First-principles data

compound & case & method & Bader charge of Fe [e] & Hirshfeld moment of Fe [μB] & net spin moment [μB] & shortest Fe-Se distance [Å] & shortest Fe-Mo distance [Å] \\
\hline
one iron atom on an unsupported, defect-free monolayer of 1H-MoSe2 & where it lands & r2SCAN+rVV10 & 0.57 & 2.49 & 2 & 2.26 & 2.59 \\